{"compound": "Hf(C₃H₄O₃)(H₂O)₆²⁺ (aq)", "system": "dodecahedral, singlet, ligand bound by 1 alcohol O and 1 carboxyl O; ligand, in any protonation state: L-lactate", "method": "B3LYP-D4/C-PCM with 12 explicit outer waters", "mean bond length from Hf to the ligand's alcohol O [Å]": 2.069, "mean bond length from Hf to the ligand's carboxyl O [Å]": 2.169, "mean bond length from Hf to water [Å]": 2.268, "number of hydrogen bonds donated to the outer waters": 11, "number of hydrogen bonds accepted from the outer waters": 2}